DFT results

Crystal & Space group & Case & Functional & Remark & Result \\
\hline
La4O3 & I4/mmm & - & OFR2 & - & density of electronic states g(E) within roughly 0.2 eV on either side of the Fermi level 0.693 states/eV per atom \\
Cr$_2$Ir & Cmcm & +3% biaxial strain in the (001) plane, other dimensions held & r²SCAN & doubtful: the average over energy may be far from the value at the Fermi level itself, and can even change the other way & density of electronic states g(E) within roughly 0.2 eV on either side of the Fermi level 1.056 states/eV per atom \\
HfNi4Au & F-43m & - & GGA-PBEsol & - & density of electronic states g(E) within roughly 0.2 eV on either side of the Fermi level 0.638 states/eV per atom; polycrystalline shear modulus in the Voigt-Reuss-Hill approximation 100.7 GPa; aggregate Young's modulus Y (VRH) 261.5 GPa; C$_{11}$ 334.2 GPa; C$_{12}$ 156.8 GPa; C$_{44}$ 109.7 GPa \\
GeP2O6F2 & P-3 & on the lattice of SnP2O6F2 & optPBE-vdW & doubtful & harmonic mean of the directional hole effective masses 3.194 m_0 \\
Li$_6$PO$_5$Br & F$\bar{4}$3m & +1% biaxial strain in the (001) plane & SevenNet-0 (machine-learned potential) & - & strain energy 0.711 meV atom⁻¹; mean in-plane normal stress in the tension-positive convention 0.990 GPa \\
PbRhF$_6$ & R$\bar{3}$m & on the lattice of BaRhF6 & GGA-PBEsol & - & density of electronic states g(E) within roughly 0.2 eV on either side of the Fermi level 0.787 states/eV per atom; electron spin polarization in an energy window around E$_F$ -94.53 %; maximum local spin moment 0.655 Bohr magnetons \\
TiFe2Si3 & Cmmm & - & GGA-PBEsol & - & cell volume per atom 13.7 Å³ per atom \\
HfZr$_2$Co$_9$ & R$\bar{3}$m & -2% biaxial strain in the (0001) plane & MACE-MPA-0 (machine-learned potential) & - & strain energy 10.55 meV atom⁻¹; mean in-plane normal stress in the tension-positive convention -6.588 GPa \\